First-principles data

At the binary-encounter-Bethe (BEB) theory on G0W0 levels//ωB97X-D3(BJ) level, gaseous Ga(NEt2)2 (name: bis(diethylamido)gallium) (remark: not checked against measurements) shows a total electron impact ionisation cross-section at 8 eV of 0.167 Å², a total electron impact ionisation cross-section at 10 eV of 1.10 Å², a total electron impact ionisation cross-section at 12 eV of 2.15 Å², a total electron impact ionisation cross-section at 15 eV of 5.45 Å², a total electron impact ionisation cross-section at 20 eV of 12.6 Å² and a total electron impact ionisation cross-section at 30 eV of 22.9 Å². According to r2SCAN+rVV10, wurtzite Zn0.67Mg0.33O with Ca on 8.33% of the cation sites (stress-free, one quasi-random Zn28Mg16Ca4O48 cell, lowest unconstrained path found for polarization reversal in 48 formula units) (remark: not checked against measurements; its saddle is one of uniform reversal) has a ΔEsw (switching barrier) of 38.2 meV per formula unit.